Q: What does r2SCAN+SOC give for rhombohedral Ta4Ti (space group #166) (ε_biax = -2.4% in the (0001) plane)?
A: The near-Fermi-level density of states (DOS, window half-width ≈ 0.2 eV) is 1.474 states/eV per atom, the E_strained − E_unstrained is 18.54 meV/atom and the average in-plane stress (tensile positive) is -7.171 GPa.

Q: What does hybrid DFT (HSE06) give for tetragonal CuFeN (space group #129) (under 8 GPa)?
A: The near-Fermi-level density of states (DOS, window half-width ≈ 0.2 eV) is 0.259 states/eV per atom, the electron spin polarization in an energy window around E_F is -19.33 % and the largest on-site spin moment is 3.718 Bohr magnetons.

Task: estimate the optB86b-vdW result for NbZn2Mg (space group P4/mmm).
Answer: near-Fermi-level density of states (DOS, window half-width ≈ 0.2 eV) 0.465 states/eV per atom and average v_F 4.340 10⁵ m/s

Task: estimate the LDA (VWN) result for tetragonal CuSiV2 (space group #123).
Answer: near-Fermi-level density of states (DOS, window half-width ≈ 0.2 eV) 0.579 states/eV per atom